ZrSnS4, sheet, +3% uniaxial strain in its plane, at right angles to a shortest lattice vector
functional: HSE06@PBE
calculated band gap: 1.02 eV

Al2PAs (P3m1), +3.6% biaxial strain in the (0001) plane
functional: r2SCAN+D3(BJ)
calculated band gap: 1.79 eV

Ge2SeTe (Pmn21)
functional: GW (G0W0@PBEsol)
calculated band gap: 0.61 eV

alpha-gallia, at 6 GPa
functional: HSE06@PBE
calculated band gap: 4.37 eV
expt.: Ga2O3 (α, corundum, R-3c) at ambient pressure: band gap = 5.1 eV